Simulation summary

According to PBE, Pt substituting for Au in AuLi3 (Fm-3m) (1 in 8) has an a of 6.291 angstrom, an average bond length at the dopant site (8 nearest neighbors) of 2.672 angstrom and a volume change per atom of -1.330 %. According to r2SCAN, S substituting for N (next to 4 Si) in GeSi5N8 (R-3m) (1 in 16) has an a of 5.604 angstrom, a lattice parameter c of 13.87 angstrom, an average bond length at the dopant site (4 nearest neighbors) of 2.173 angstrom and a volume change per atom of 5.289 %. At the PBEsol level, Mo at the Ti position in monoclinic Hf2TiC3 (P2/m) (1/4 substitution) shows an a of 4.517 angstrom, a b lattice parameter of 4.511 angstrom, a lattice parameter c of 7.134 angstrom, an average bond length at the dopant site (6 nearest neighbors) of 2.237 angstrom and a volume change per atom of -0.266 %. At the PBEsol level, Ge substituting for As in AuCu2AsS4 (P-42m) (1 in 4) shows an a of 5.398 angstrom, a lattice parameter c of 5.212 angstrom, an average bond length at the dopant site (4 nearest neighbors) of 2.279 angstrom and a volume change per atom of -0.887 %. According to PBEsol, As at the Ge position in rhombohedral GeSi7 (R3) (1/4 substitution) has an a of 9.391 angstrom, a lattice parameter c of 5.741 angstrom, an average bond length at the dopant site (4 nearest neighbors) of 2.438 angstrom and a volume change per atom of -0.116 %. According to LDA, Mn substituting for Nb in Nb (Im-3m) (3.12% Mn) has an a of 3.232 angstrom, an average bond length at the dopant site (8 nearest neighbors) of 2.712 angstrom and a volume change per atom of -1.238 %. At the rVV10 level, I at the Te position (site 2 of 3) in rhombohedral Bi2Sb2Se3Te3 (R3m) (16.7% I substitution) shows an a of 4.342 angstrom, a lattice parameter c of 59.73 angstrom, an average bond length at the dopant site (3 nearest neighbors) of 3.197 angstrom and a volume change per atom of 1.607 %. At the PBE+D3(BJ) level, hexagonal In2SeS (P-6m2) shows an a of 3.946 angstrom and a lattice parameter c of 16.28 angstrom.